Computed values

α-Al2O3(0001) (initially bare) modified by replacing O with 2 F, 0.7 nm⁻², recoil ejection of AlF from the surface, kick along the outward normal to the group AlF as a whole, which has 2 Al-O and 1 Al-F bonds to the surface and whose Al lies 1.63 Å below the highest atom, 1.37 nm² cell at 0 K, one trajectory after a recoil of 15.34 eV / r2SCAN molecular dynamics / magnetic moment within the AlF's atomic spheres (at 6.76 fs): 0.00 μB / magnetic moment within the AlF's atomic spheres (at 13.87 fs): 0.00 μB / magnetic moment within the AlF's atomic spheres (at 23.78 fs): 0.00 μB / magnetic moment within the AlF's atomic spheres (at 35.99 fs): 0.35 μB / magnetic moment within the AlF's atomic spheres (at 52.59 fs): 0.23 μB / magnetic moment within the AlF's atomic spheres (at 74.12 fs): 0.06 μB